{"compound": "Sr3BiO3Cl3", "space_group": "Pnma", "method": "r²SCAN+rVV10", "incompressibility [GPa]": 39}
{"compound": "Co2 Ge1 Li2 S5", "space_group": "C2", "method": "PBEsol", "volume per atom [Å³/atom]": 18.2}
{"compound": "antifluorite Be2C", "method": "derived from r²SCAN and from AFQMC on cohesion (with the RPA's size correction)", "volumetric cohesive energy from auxiliary-field quantum Monte Carlo [eV/Å³]": 0.771}
{"compound": "Cd1 Cl6 Pd1", "space_group": "C2", "method": "r²SCAN+rVV10", "density [g cm⁻³]": 3.63, "energy relative to competing phases [meV atom⁻¹]": -27, "cohesive energy [eV per atom]": 2.63}